First-principles data

Task: estimate the PBEsol result for the (100) surface of Sc3In2N5 (C2/m) (9.3 Å film).
Answer: average nearest-neighbor distance ⟨dNN⟩ 2.088 angstrom, film thickness (nucleus to nucleus) 8.156 angstrom and shortest nearest-neighbor distance 2.003 angstrom

Task: estimate the PBE result for a PdNi3(100) slab (Pmmn) (4.2 Å film).
Answer: average nearest-neighbor distance ⟨dNN⟩ 2.471 angstrom, film thickness (nucleus to nucleus) 2.373 angstrom and shortest nearest-neighbor distance 2.426 angstrom

Q: What does PBEsol give for a L12 lanthanum tristannide(111) slab (Pm-3m) (8.2 Å film)?
A: The average nearest-neighbor distance ⟨dNN⟩ is 3.268 angstrom, the film thickness (nucleus to nucleus) is 5.544 angstrom and the shortest nearest-neighbor distance is 3.230 angstrom.

Q: What does PBEsol give for a pyrite-type copper diselenide(001) slab (6.1 Å film)?
A: The average nearest-neighbor distance ⟨dNN⟩ is 2.412 angstrom, the film thickness (nucleus to nucleus) is 4.430 angstrom and the shortest nearest-neighbor distance is 2.397 angstrom.

Q: What does PBE give for a 2D form of As4Se3S3?
A: The average nearest-neighbor distance ⟨dNN⟩ is 2.333 angstrom, the vertical distance between the top and bottom atoms is 2.756 angstrom, the cell length b is 11.71 angstrom, the average distance d_avg from S to the 2 nearest atoms is 2.298 angstrom and the average distance d_avg from Se to the 2 nearest atoms is 2.442 angstrom.

Task: estimate the PBE result for an AlInAsSb(11-20) slab (R3m) (5.9 Å film).
Answer: average nearest-neighbor distance ⟨dNN⟩ 2.687 angstrom, film thickness (nucleus to nucleus) 4.928 angstrom and shortest nearest-neighbor distance 2.484 angstrom

Q: What does PBE give for a wolframite nickel tungstate(001) slab (9.9 Å film)?
A: The average nearest-neighbor distance ⟨dNN⟩ is 1.849 angstrom, the film thickness (nucleus to nucleus) is 10.07 angstrom and the shortest nearest-neighbor distance is 1.719 angstrom.

Task: estimate the PBE result for an Al4GaP3As2(100) slab (Imm2) (5.9 Å film).
Answer: average nearest-neighbor distance ⟨dNN⟩ 2.382 angstrom, film thickness (nucleus to nucleus) 4.489 angstrom and shortest nearest-neighbor distance 2.335 angstrom

Q: What does PBEsol give for a (0001)-oriented film of tantalum disilicide (TaSi2) (about 9 Å thick, with Sn for the outermost Si)?
A: The average nearest-neighbor distance ⟨dNN⟩ is 2.615 angstrom, the vertical distance between the top and bottom atoms is 8.910 angstrom and the separation between a replacement atom and the closest atom in the rest of the thin film is 2.740 angstrom.

Task: estimate the PBEsol result for an anatase hafnia(001) slab (7.8 Å film).
Answer: average nearest-neighbor distance ⟨dNN⟩ 2.049 angstrom, film thickness (nucleus to nucleus) 6.210 angstrom and shortest nearest-neighbor distance 2.042 angstrom

Q: What does PBE+D3(BJ) give for a 2D form of InSbTe3 (R3m) (3 layers)?
A: The average nearest-neighbor distance ⟨dNN⟩ is 2.981 angstrom, the vertical distance between the top and bottom atoms is 26.72 angstrom and the mean spacing of neighbouring layers is 9.806 angstrom.

Task: estimate the PBEsol result for the (001) surface of HfOS (P213) (11.3 Å film).
Answer: average nearest-neighbor distance ⟨dNN⟩ 2.156 angstrom, film thickness (nucleus to nucleus) 9.752 angstrom and shortest nearest-neighbor distance 1.894 angstrom

Task: estimate the r²SCAN+D3(BJ) result for a 2D form of PtHfSe3Te (Pm) (1 layer).
Answer: average nearest-neighbor distance ⟨dNN⟩ 2.571 angstrom, vertical distance between the top and bottom atoms 3.396 angstrom, cell length a 3.759 angstrom and cell length b 6.253 angstrom

Q: What does LDA give for the (100) surface of In3GaTe4 (I-42m) (4.1 Å film)?
A: The average nearest-neighbor distance ⟨dNN⟩ is 2.840 angstrom, the film thickness (nucleus to nucleus) is 2.902 angstrom and the shortest nearest-neighbor distance is 2.638 angstrom.

Q: What does PBE+D3(BJ) give for a 2D form of Zn2PBr (P3m1) (3 layers)?
A: The average nearest-neighbor distance ⟨dNN⟩ is 2.367 angstrom, the vertical distance between the top and bottom atoms is 17.38 angstrom and the mean spacing of neighbouring layers is 6.844 angstrom.

Task: estimate the LDA result for a (010)-oriented surface of lutetium tantalate (LuTaO4) (Pc) (15.1 Å film).
Answer: average nearest-neighbor distance ⟨dNN⟩ 1.956 angstrom, film thickness (nucleus to nucleus) 14.61 angstrom and shortest nearest-neighbor distance 1.832 angstrom